Simulation summary

According to PET-OMat-S (machine-learned potential), ZrHfO4 in P-4m2 (remark: without LO-TO splitting) has a top zone-centre optical mode of 640 cm-1.